According to r2SCAN+rVV10//rev-vdW-DF2, the reaction Ru(EtCp)2* → Ru(cyclo[C(CHCH3)CHCHCHCH])(EtCp)* + H* on Ru(0001) precovered with 7.5 CO per nm² (surface cell area 1.59 nm²) (remark: the same calculation in rev-vdW-DF2 missed its lab check on clean surfaces' barriers; any barrier to entering the layer is left out) has an E_TS relative to the gas-phase reactant of -1.77 eV.
According to rev-vdW-DF2, the reaction Rh(acac)3* → Rh(CH₃C(O)CHC(CH₂)O)(acac)2* + H* on Rh(211) precovered with 5.6 NH per nm² (1.78 nm² cell, acac: acetylacetonate) (remark: this method missed its lab check on clean surfaces' barriers; any barrier to entering the layer is left out) has an E_TS relative to the gas-phase reactant of -0.67 eV.
According to rev-vdW-DF2, the reaction SiH(CH3)3* → SiH(CH3)2* + CH3* on Mo(110) precovered with 10.7 F per nm² (1.12 nm² cell) (remark: this method missed its lab check on clean surfaces' barriers; the layer has a lower arrangement that the search missed; the layer rearranges into a higher form than its reference, and a lower one may exist; only an estimate, as no saddle converged) has an E_TS relative to the gas-phase reactant of 0.32 eV.
According to RPBE//rev-vdW-DF2, IrF₆(ads) → IrF₅(ads) + F(ads) on Ir(211) at a Si precoverage of 3.7 nm⁻² (surface cell area 1.09 nm²) (remark: further bonds break past the saddle; the top lies below the separated reactants or products) has an E_TS relative to the gas-phase reactant of -2.83 eV.